Simulation summary

We ran DD-PBE0 on HSE06 geometries on a Zn-on-La substitution (ZnLa) in hexagonal La2O3 in P-3m1, trigonal (spin-3/2 defect with charge +2 in a roughly C_3v configuration) (remark: a lower, rearranged state exists; the ground state is unsure) and found that its total lanthanum spin population is -0.02 electrons, its total oxygen spin population is 3.03 electrons and its total zinc spin population is -0.01 electrons.